Computed values

BEEF-vdW on rescaled rev-vdW-DF2 geometries predicts that a single Zr_Ni substitutional defect in the first atomic layer of ferromagnetic Ni(100) (remark: the same calculation in rev-vdW-DF2 missed its lab check on pure metals) has an E_sub (Zr from Zr(s), Ni to FM Ni(s)) of -1.67 eV and an impurity segregation energy, E(this site) − E(same site type 5.2 Å deep) of -0.74 eV.
optB88-vdW//rev-vdW-DF2 predicts that SiH2Cl2(ads) → SiHCl2(ads) + H(ads) on Si-terminated Mo3Si(110), CO-precovered at 3.0 nm⁻² (in-plane cell area 1.35 nm²) (remark: the same calculation in rev-vdW-DF2 missed its lab check on clean surfaces' barriers; the top lies below the separated reactants or products) has a reverse reaction barrier with respect to separately adsorbed products of -0.02 eV, an energy of the activated complex relative to the reactant in the gas phase of -1.23 eV and a transition-state destabilization relative to the clean surface, both energies referenced to the gas (positive = less stable) of 0.06 eV.